DFT results

formula  method  band offset CBM(second layer) − CBM(first layer) [eV]  band offset VBM(first layer) − VBM(second layer) [eV]  calculated bandgap of the first layer [eV]  calculated bandgap of the second layer [eV]
Hg0.5Cd0.5S/MgS0.125Se0.875 on InP(001)  HSE06 + SOC  1.819  0.595  1.161  3.575
AlGaAs (6.25% Al)/InGaP (25% In) heterostructure, pseudomorphic on GaAs(001)  HSE06 + SOC  0.207  0.338  1.373  1.919